Within TASK, an O vacancy with one extra H atom near the interface between (001)-oriented bixbyite In2O3 and an amorphous Al2O3 overlayer (4.7 Å inside the bixbyite In2O3 layer, measured from interface 1) (remark: one site in one model; a metastable level in HSE06; the passivant doesn't stay bonded at the defect; its depth differs with its charge; the same calculation in HSE06 missed its lab check) is found to have a +3/+2 transition level above the VBM of bixbyite In2O3 of 2.31 eV.